First-principles data

Compound & Symmetry & Theory & Crystallographic density D$_x$ [g cm⁻³] & Energy above the lowest-energy combination of other phases [meV/atom] \\
\hline
FeRbF$_5$ & Cm & r2SCAN+U & 3.17 & 71 \\